Simulation summary

According to r²SCAN, UScB4 in P6/mmm has an average volume per atom of 10.6 Å3/atom.
At the r2SCAN+U level, Li5Cu3Co2O10 in R-3m shows a formation energy per atom of -1.48 eV atom⁻¹.
At the HSE06, on the structure from r2SCAN level, BiTaOF6 in P21 shows an ion-clamped dielectric constant from the HSE06 hybrid functional of 2.67.
According to r²SCAN, Li6UO6 in R-3m has a magnetic moment of 0.00 μB per atom.